Computed values

Within r2SCAN+rVV10, SnCd$_{2}$ZnO$_{4}$ (space group Imma) is found to have a volume of 13.2 Å³/atom.
BiSb$_{3}$O$_{8}$ (space group C2) (+2% (001) biaxial strain) was studied in MS1, where its volume equals 13.5 Å³/atom.
ZrNbC (space group P-62m) was studied in SCAN+rVV10, where its density of states within about 0.2 eV of the Fermi level equals 0.757 states/eV per atom.
InGaB$_{2}$N$_{4}$ (space group Amm2) was studied in HSE06, where its calculated smallest direct gap equals 3.229 eV.
Within HSE06, Ag$_{3}$As$_{11}$ (space group Cm) is found to have a volume of 25.3 Å³/atom.
Within GW (G0W0@r2SCAN), Cs2AgI (space group P4/mmm) is found to have a calculated smallest direct gap of 3.027 eV.
Within vdW-DF3-opt1, Cs$_{3}$NaMoWO$_{8}$ (space group P3m1) (+0.5% (0001) biaxial strain) is found to have a calculated smallest direct gap of 4.619 eV.
NaLiSc$_{2}$Te$_{4}$ (space group I-4) (constrained to the NaLiGa$_{2}$Te$_{4}$ lattice) was studied in HSE06, where its calculated band gap equals 2.64 eV.